First-principles data

At the ωB97M-V//ωB97X-D3(BJ) level, the gas-phase dissociative electron attachment e⁻ + Ir(SiH3)(CO)2 → Ir(CO)2 + SiH3⁻ (remark: not checked against measurements; includes a large, rough spin-orbit shift) shows a thermochemical threshold E_th(0 K) of 1.25 eV.
At the RPBE-D3//r²SCAN+rVV10 level, AlCl3 on α-SiO2(0001) (quartz) with 9.7 F/nm² (coverage 0.70 per nm², intact) (remark: not checked against measurements; counts from the monomer, though the vapour can be largely dimers) shows an E_slab+ads − E_slab − E_ads,free of -0.44 eV.
At the HSE06 level, interstitial H near the interface of amorphous Al2O3 on amorphous InGaZnO4 (4.7 Å into the amorphous InGaZnO4 from interface 1, bonded to 1 O at charge +1, bonded to 1 In + 1 Zn at charge -1) (remark: one site in one model) shows a net magnetic moment (spin only) in charge state +1 of 0.00 μ_B, a H–O bond length, the shortest bond of the H atom, in charge state +1 of 0.988 Å and a partial charge of the hydrogen atom from intrinsic atomic orbitals, charge state +1 of 0.37 e.
According to harmonic transition-state theory on r²SCAN+rVV10//rev-vdW-DF2, dissociation of adsorbed cyclo[CCH(O)CHCHCHCH2] into cyclo[CCH(O)CHCHCHCH]* and H* on Rh(211) (remark: the same calculation in rev-vdW-DF2 missed its lab check on barriers; the slab's lower magnetic state isn't used) has a log10 of the forward rate constant in s⁻¹ at 200 °C of 6.8, a log10 of the forward rate constant in s⁻¹ at 300 °C of 8.0, a log10 of the forward rate constant in s⁻¹ at 400 °C of 8.9 and a log10(k_rev/s⁻¹) at 300 °C, per site at unit coverages of 3.5.
According to PBEsol on rescaled r²SCAN geometries, a substrate-free layer, 0.44 nm thick, parallel to the (100) plane of Ru2Si (Pnma, no. 62) (10 atomic layers, both faces Ru-terminated and cut 0.18 Å above the next Si layer, 300 K, current along [010]) (remark: not checked against measurements; functionals differ widely on its moments) has a ballistic electrical conductance per unit width with a rigid -0.2 eV shift of the Fermi level of 5.66 G₀/nm, a ballistic electrical conductance per unit width with a rigid -0.1 eV shift of the Fermi level of 5.29 G₀/nm, a ballistic electrical conductance per unit width with a rigid +0.1 eV shift of the Fermi level of 4.44 G₀/nm and a ballistic electrical conductance per unit width with a rigid +0.2 eV shift of the Fermi level of 3.56 G₀/nm.
At the r²SCAN-D4//ωB97X-D3(BJ) level, the polar dissociation of an isolated BOI molecule to BI⁺ and O⁻ by electron impact (remark: not checked against measurements) shows a thermochemical threshold E_th(0 K) of 16.05 eV.
According to RPBE on r²SCAN geometries, amorphous W4N with one added Si atom (relaxed from the largest voids, mean over sites) (remark: the same calculation in r2SCAN missed its lab check; a learned potential made the glass; some hops don't start from their lowest state; other atoms move most in some hops; single hops understate the barrier to diffusion) has an activation energy of the lowest-barrier elementary jump of 1.41 eV and a formation energy of the saddle-point configuration of the lowest-barrier hop, with μ_Si = E(bulk Si) of 1.83 eV.
At the r²SCAN with semicore states level, an In atom (bonded to 4 O at 2.02 to 2.09 Å) in amorphous InGaZnO4 of low density (4.75 g/cm³) (defect-free, quenched sample 7) (remark: such values missed their lab check, which had only other elements; a learned potential made the glass) shows a ¹¹⁵In quadrupole coupling C_Q (eQV_zz/h) of 402 MHz.
At the r²SCAN+rVV10 level, Co(0001) with 1/4 ML of substitutional Ru in the topmost layer (remark: the added element's arrangement is assumed) shows a workfunction of 5.18 eV.
At the B2GP-PLYP-D3(BJ)//ωB97X-D3(BJ) level, the gas-phase ion-pair formation e⁻ + Mg(SMe)2 → Mg(SMe)⁺ + SMe⁻ + e⁻ (remark: not checked against measurements) shows a thermochemical threshold E_th(0 K) of 8.45 eV.
At the ωB97X-D3(BJ) level, the gas-phase addition reaction of RuOF4 with CH3OH giving Ru(CH3O)(OH)F4 (remark: spin-contaminated) shows a Hirshfeld atomic charge q(Ru) in the product of 0.89 e.
According to transition-state theory on optB88-vdW//r²SCAN+rVV10, MoCl5 adsorbed on a full inhibitor layer of ethanol (bound by EtOH + OH* → C2H5O* + H2O; 5.4 per nm²), less one molecule per cell, on a-Al2O3 with an OH site density of 7.2 sites/nm² (1.11 nm² cell, gas at 10 Pa) (remark: not checked against measurements; one patch of a glass that a learned potential made; the slab has a lower form; with estimated vibrations) has a log10 θ_eq of the intact molecule at 400 °C, neglecting reactions of -7.9.
At the PBEsol level, wurtzite-type AlN with lanthanum substituted on 8.33% of the cation sites (stress-free, one quasi-random Al44La4N48 cell) (remark: not checked against measurements) shows a lattice constant a of 3.187 Å and a c lattice parameter of 5.077 Å.
At the transition-state theory on r²SCAN+rVV10 level, the reaction Si-N + HF → Si-F + H-N of one molecule with one Si-N bond in amorphous SiOCN with 11% H (modelled as Si40O40N18C10H14) (at one 1.75 Å bond picked for a low product, with the attacked Si bonded to 2 O and 2 N, and the leaving N to 3 Si at angles of 125° and 126° to the bond) (remark: not checked against measurements; the glass is a bond-switching model; no tunnelling or back reaction) shows a log10 prefactor (s⁻¹, incl. ZPE term, 900 °C) of 12.3.
At the HSE06 level, Cl adatom on a freestanding InSe monolayer (remark: such values missed their lab check) shows an ε(+/0) − E_v of 1.35 eV, an E_c − ε(+/0) of 0.92 eV and an ε(+1/0) vs. vacuum of -5.08 eV.
At the r²SCAN+rVV10 level, one In atom on free-standing monolayer 1T-PtSe2 with two Se vacancies, one in each face and as close as they can be (remark: not checked against measurements; may not be converged; a trap on the path costs more to leave; leaving the opening costs more) shows a ΔE‡ for passage through the sheet, relative to the landing site of 0.66 eV.
At the ωB97M-V//r²SCAN+rVV10 level, the reaction Ge2H6(g) → GeH3* + GeH3* (dissociative adsorption; GeH3 goes to the Si atom and GeH3 to the Ge atom) at the two atoms of one dimer (bare Si and bare Ge) on otherwise H-covered Si(001)-2×1 (2.36 nm² cell) (remark: r2SCAN+rVV10 missed its lab check on barriers; a lower path may exist; other bonds change too; the product isn't quite the equation's) shows a barrier for the reverse reaction of 1.53 eV.
At the rev-vdW-DF2 level, NH on Hf/N-terminated HfN(100) (remark: the program warned about an electronic state) shows a q_Bader(ads) of -1.04 e, a ΔΦ (after minus before adsorption) at one adsorbate per 1.03 nm² of 0.46 eV and a maximum harmonic vibrational wavenumber of the adsorbate of 3505 cm-1.
At the r²SCAN+rVV10 level, a lone aluminum (Al) atom on free-standing monolayer h-BN with a six-atom vacancy (one ring) singly H-terminated at each of 6 rim atoms (remark: this method missed its lab check) shows a maximum binding energy over all sites, relative to the free atom (positive = bound) of 0.66 eV, a saddle-point energy for passing through, measured from the free-atom limit of 0.34 eV, an energy relative to bulk Al at its deepest site of 3.07 eV, an E_TS for penetration vs. bulk Al of 4.07 eV, an energy at the global minimum site vs. adatom on the pristine sheet of -0.36 eV and an energy of the penetration transition state referenced to the adatom on the pristine sheet of 0.64 eV.
According to r²SCAN+rVV10, (2,4-dimethylpentadienyl)(ethylcyclopentadienyl)ruthenium adsorbed on Si(100)-(2×1):H with one H per dimer atom (1.18 nm² cell) (remark: not checked against measurements; crowded by its periodic images) has an energy change on adsorption of the intact molecule (negative if bound) of -0.63 eV.
According to r²SCAN+rVV10//rev-vdW-DF2, the surface reaction Si3H8* → SiH3SiH2SiH2* + H* on the Si-terminated IrSi(011) surface (axes b < a < c) (remark: not checked against measurements; an adsorbate has partly split) has a reaction energy with each species adsorbed separately of -2.53 eV.
According to r²SCAN+rVV10, a free-standing (101) film of 6 cation layers cut from tetragonal (P42/nmc) HfO2 (indexed on a 3.6 × 3.6 × 5.2 Å cell, 1×2 cell, bare) (remark: not checked against measurements; it may have no barrier to the lower form; only metastable) has a surface energy (mean of both faces) of 1.54 J/m^2, an energy difference E − E_m (m: bulk monoclinic P21/c phase) of 487.0 meV per cation, an energy relative to the most stable structure found for this film of 14 meV per cation and a magnitude of the vacuum-level step across the film of 0.00 eV.
According to ωB97M(2)//PBE0-D3(BJ), the gas-phase reaction NbH3Cp2 → NbH2Cp2 + H (remark: not checked against measurements) has a heat of reaction, ΔH, at 298 K of 259.3 kJ/mol.
At the r²SCAN+rVV10//rev-vdW-DF2 level, CH3C(CH3)O/C54-TiSi2(111) (Si-terminated) (remark: the same calculation in rev-vdW-DF2 missed its lab check on binding energies) shows an adsorption free energy in the harmonic approximation at 200 °C and 10 Pa of 0.20 eV, an adsorption free energy in the harmonic approximation at 300 °C and 10 Pa of 0.50 eV and an adsorption free energy in the harmonic approximation at 400 °C and 10 Pa of 0.79 eV.